Computed values

At the HSE12s level, tetragonal Ni₂RhFe(100) surface (space group I4/mmm, No. 139) (film 5.3 angstroms in thickness) shows an electronic density of states near the Fermi level (within about 0.2 eV) of 0.210 states/eV per atom, an electron spin polarization in an energy window around E_F of -3.20 % and a largest single-site spin moment (m_max) of 3.689 μ_B. According to HSE, Mn_Mo (site 1 of 2) in tetragonal Mo₃WNb₄ (space group P4/mmm, No. 123) (substitution level 1/12) has a substitution energy of 1.82 eV. According to r²SCAN+SOC, V_Ti× (next to 2 Ge, 3 Si and 10 Ti) in orthorhombic Ti₁₀Ge₃Si₃ (space group Amm2, No. 38) (supercell of 32 atoms) has an electronic density of states near the Fermi level (within about 0.4 eV) of 0.657 states/eV per atom. At the HSE12 level, a (001) film of CaIn2Ir4Sn4 (about 14 Å thick (on the ordered crystal's own axes), with Ga for the outermost Sn) shows a calculated VBM–CBM gap of 0.00 eV. At the HSE level, tetragonal Ir₂Ti₂Y(100) surface (space group I4/mmm, No. 139) (film 8.4 angstroms in thickness) shows an electronic density of states near the Fermi level (within about 0.2 eV) of 0.841 states/eV per atom. At the r²SCAN level, C_N in filled beta-Mn-type Pd₂Mo₃N (substitution level 1/4) shows a substitution energy of 0.96 eV. According to HSE, the (010) surface of Ba2Zn2PAsO (space group Cm) (10.1 Å film) has an IP of 4.14 eV. At the r²SCAN+SOC level, Na_Cu in stannite-type ZnCu₂GeSe₄ (substitution level 1/8) (remark: doubtful: it includes the strain energy of another functional's geometry) shows a substitution energy of -1.04 eV. According to r²SCAN, orthorhombic HgCd₄SSe₄(100) surface (space group Imm2, No. 44) (film 8.6 angstroms in thickness) has an IP of 5.95 eV. According to AM05, tetragonal AlMn (space group I4₁/amd, No. 141) has an electronic density of states near the Fermi level (within about 0.2 eV) of 0.692 states/eV per atom, a mean Fermi velocity ⟨v_F⟩ of 3.234 10⁵ m/s, an electron spin polarization in an energy window around E_F of -7.12 % and a largest single-site spin moment (m_max) of 2.658 μ_B. In the lab, AlMn (τ, P4/mmm) shows an ordered moment of 1.94 μB (for Mn). According to r²SCAN, V_S× in a sheet of TiHf₂S₆ (supercell of 36 atoms) has an electron affinity (EA) of 5.38 eV. According to B3LYP, tetragonal CuBa₂Si₂O₇ (space group P-42₁m, No. 113) has a calculated E_gap (HOMO-LUMO) of 3.399 eV and a largest single-site spin moment (m_max) of 0.750 μ_B. At the HSE level, rhombohedral Mo₄V(0001) surface (space group R-3m, No. 166) (film 13.4 angstroms in thickness) shows an electronic density of states near the Fermi level (within about 0.2 eV) of 0.653 states/eV per atom. At the GGA-PBEsol level, Sn_Tl in tetragonal InTlCu₂S₄ (space group I-4, No. 82) (substitution level 1/4) shows a substitution energy of -0.07 eV. According to GGA-PBEsol, orthorhombic CuAgBaS₂ (space group Cmme, No. 67) has a calculated VBM–CBM gap of 0.94 eV. At the HSE level, a neutral N vacancy (site 2 of 2) in Zr4N3 (space group C2/m) (42-atom cell) shows an electronic density of states near the Fermi level (within about 0.4 eV) of 0.333 states/eV per atom. At the GAM level, Mo_Pd (site 3 of 3) in vysotskite (PdS) (space group P4₂/m, No. 84) (substitution level 1/16) shows a cell spin magnetic moment of 3.926 μ_B and a largest single-site spin moment (m_max) of 2.833 μ_B. According to HSE, Re_Ge in rhombohedral GeAs₂Te₄ (space group R-3m, No. 166) (substitution level 1/4) (remark: doubtful: the moment doesn't fit the electron count, so bands are partly filled on this k-mesh) has a calculated largest E_g near the Fermi energy of 0.286 eV, a calculated E_gap (HOMO-LUMO) of 0.000 eV, a cell spin magnetic moment of 1.5 μ_B and a largest single-site spin moment (m_max) of 1.492 μ_B. According to GGA-PBEsol, tetragonal CuMoTi₂ (space group P4/mmm, No. 123) has a ΔH_f of -0.15 eV/atom. According to r²SCAN, monoclinic InSc₂N₃ (space group C2/c, No. 15) has a lattice constant a of 5.568 Å, a length of lattice vector b of 9.658 Å and a lattice constant c of 5.592 Å. At the SG4 level, monoclinic Zn₃NiPt (space group C2/c, No. 15) shows a calculated VBM–CBM gap of 0.00 eV. At the r²SCAN+SOC level, Hᵢ× in tetragonal Al₃Au₄ (space group I4/mmm, No. 139) (supercell of 35 atoms) shows an electronic density of states near the Fermi level (within about 0.4 eV) of 0.177 states/eV per atom. At the GGA-PBEsol level, Nb3Ni5Sb5 (space group C2) shows a hole effective mass m_h* harmonically averaged over directions of 0.913 m_0, a shear modulus (VRH average) of 62.12 GPa, a VRH Young's modulus of 160.3 GPa, a ν_H of 0.290 and a polycrystalline P-wave velocity of 5.172 km s⁻¹. At the r²SCAN+rVV10 level, tetragonal PdPtFeV(100) surface (space group I-4m2, No. 119) (film 3.8 angstroms in thickness) shows a work function Φ of 4.61 eV.